[RPBE] hexagonal niobium disilicide, (0001)-oriented surface, 11.0 Å thick: work function = 3.9 eV; vs experimental value: NbSi2 (P6222): work function 4.19 eV (298 K)
[r²SCAN+D3(BJ)] Sn2TeSSe2 in P2/m (remark: doubtful: it includes the strain energy of another functional's geometry): formation energy = -0.4 eV per atom